Calculated properties

| Crystal | Symmetry | System | Functional | Zero phonon line (electron capture at charge 0) [eV] | Relaxation energy (electron capture at charge 0) [eV] | Mean phonon energy (electron capture at charge 0) [meV] | Lower bound on the Huang Rhys factor (electron capture at charge 0) | Classical barrier to nonradiative capture (electron capture at charge 0) [eV] | Emission peak if radiative (electron capture at charge 0) [eV] |
|---|---|---|---|---|---|---|---|---|---|
| WOF4 | I4 | V on W's site | r2SCAN+rVV10 with HSE06 band edges | 3.80 | 1.93 | 52 | 36.9 | 0.45 | 1.87 |